At the PBE0 level, antimony selenide iodide (space group P3m1) shows a calculated smallest direct gap of 2.132 eV. According to PBEsol, RhAuO<sub>2</sub> (space group P6<sub>3</sub>/mmc) (remark: doubtful) has a mean electronic relative permittivity of 15.71 and a long-wavelength refractive index (mean over directions) of 3.963. At the r2SCAN level, Ta<sub>8</sub>Si<sub>3</sub>C (space group P422) shows a volume of 15.3 Å³ per atom. At the PBEsol+U+D4 level, BaMgOS (space group P63mc) shows an elastic Debye temperature of 299.4 K. According to r2SCAN, SnSi<sub>2</sub> (space group I-4m2) (under biaxial strain of -1% in the (001) plane) has a lattice constant a of 4.066 Å, a lattice constant c of 17.65 Å, a density of 3.980 g/cm³, a mean distance to the nearest neighbour of 2.483 Å, a shortest distance from Si to its first shell of neighbours of 2.407 Å and a longest distance from Si to its first shell of neighbours of 2.569 Å. According to LDA, SnKSe<sub>2</sub>S (space group P-1) has a formation energy of -0.66 eV per atom. According to LDA, AlSc<sub>2</sub>CaO (space group P4/mmm) has a volume of 17.3 Å³ per atom. At the HSE06 level, PbNiRuCd (space group F-43m) (remark: without LO-TO splitting) shows a highest zone-center phonon of 176 cm⁻¹. According to r2SCAN, ordered In<sub>0.75</sub>Al<sub>0.25</sub>P (space group I-42m) (under biaxial strain of -1.6% in the (100) plane) has a lattice constant c of 11.39 Å, a density of 4.299 g/cm³, a mean distance to the nearest neighbour of 2.433 Å, a shortest distance from In to its first shell of neighbours of 2.535 Å, a longest distance from In to its first shell of neighbours of 2.553 Å and a strain normal to the (100) plane of 1.673 %. According to HSE06, Mg2Pb3 (space group R-3m) has a volume of 27.5 Å³ per atom. At the rVV10 level, ordered NbTe<sub>0.25</sub>S<sub>1.75</sub> (space group P3m1) shows a bulk modulus of 41 GPa. At the r2SCAN level, Al<sub>2</sub>BeTe<sub>3</sub>Se (space group P1) shows a formation energy of -0.63 eV per atom. At the HSE06 level, CaV2O6 (space group C2/m) (+1% uniaxial strain along [001]) shows a calculated smallest direct gap of 4.536 eV. According to PBEsol, Ca<sub>2</sub>SrBaS<sub>4</sub> (space group Cmmm) (remark: doubtful) has an electron effective mass of 0.41 electron masses. According to r2SCAN, Al<sub>9</sub>Nb<sub>2</sub>W (space group Fmmm) has a phonon-limited resistivity at 300 K of 51.0 μΩ cm. At the HISS level, indium orthoarsenate (space group Cmmm) shows a calculated band gap of 3.48 eV. At the r2SCAN level, Ga<sub>5</sub>N<sub>2</sub>P<sub>2</sub>As (space group R3m) (with the lattice vectors of Al<sub>5</sub>N<sub>2</sub>P<sub>2</sub>As) (remark: without LO-TO splitting) shows a highest zone-center phonon of 643 cm⁻¹. According to PBEsol, HfRb<sub>2</sub>Br<sub>4</sub>I<sub>2</sub> (space group C2/m) (-2.4% axial strain in the [010] direction) has a static dielectric constant of 7.9. According to r2SCAN+D3(BJ), InAs (space group P4/nmm) (remark: doubtful) has a density of states within about 0.2 eV of the Fermi level of 0.253 states/eV per atom and a mean Fermi velocity of 3.947 10⁵ m/s. According to r2SCAN+SOC, GaAl<sub>2</sub>Zn<sub>6</sub>V<sub>3</sub> (space group C2/m) (under biaxial strain of -0.75% in the (001) plane) has a density of states within about 0.4 eV of the Fermi level of 0.327 states/eV per atom, an energy relative to the unstrained cell of 1.406 meV/atom and a mean in-plane stress, positive in tension of -2.284 GPa. According to HSE06, TaSb<sub>2</sub>N<sub>3</sub> (space group P4/mmm) (remark: without LO-TO splitting) has a highest zone-center phonon of 442 cm⁻¹. According to WC, CaNaAsO<sub>4</sub> (space group I-4) has a calculated smallest direct gap of 3.919 eV. According to HSEsol+SOC, SnSi<sub>3</sub>Ge<sub>2</sub>N<sub>8</sub> (space group Pm) (remark: doubtful) has a hole mass (harmonic mean over directions) of 1.287 m_e. According to r2SCAN, NbYN<sub>2</sub> (space group R-3m) has a formation energy of -1.57 eV per atom.